crystal & symmetry & theory & remark & ΔE$_{mix}$ vs. C2/m Bi$_3$Sb$_2$Se$_2$ and C2/m Bi$_3$As$_2$Se$_2$ [meV per atom] \\
\hline
Bi$_6$Sb$_3$AsSe$_4$ & P1 & DFT-LDA & doubtful: it includes the strain energy of another functional's geometry & 3.595 \\